DFT results

Calculations on the (11-3) surface of monoclinic LaPd3Sb2 [#12] with RPBE (remark: on (11−3), nearest to La, at a higher saddle than the lowest, with the bond at 1.32 Å) yield an E_TS for O2 dissociation in RPBE of -0.75 eV.

Calculations on the (0001) surface of trigonal Ca3Cu2Pb2As4 [#164] with RPBE (remark: on (0001), nearest to Pb, at a higher saddle than the lowest, with the bond at 1.40 Å) yield an E_TS for O2 dissociation in RPBE of 0.65 eV.